Simulation summary

| Crystal | Symmetry | Method | B_0 [GPa] |
|---|---|---|---|
| Y2Ir3Zn | R-3m | DFT-r2SCAN | 173 |
| TaOsSb | F-43m | DFT-r2SCAN | 206 |
| CsPrS2 | R-3m | r2SCAN+rVV10 | 43 |
| Ba3Hf2O7 | I4/mmm | DFT-r2SCAN | 135 |
| Fe4OF6 | P42/nmc | r2SCAN+U | 126 |
| C9H9NO4 | P-1 | r2SCAN+rVV10 | 12 |
| Sc2ZrNbO | P4/mmm | DFT-r2SCAN | 125 |
| SrNi2(PO4)2 | R-3 | r2SCAN+U | 83 |
| Fe4S5 | P4/n | r2SCAN+rVV10 | 25 |
| Sc2HfSe4 | Cmmm | DFT-r2SCAN | 67 |
| CaInF5 | C2/c | DFT-r2SCAN | 72 |
| Ni2MnTe3 | P21/m | r2SCAN+rVV10 | 32 |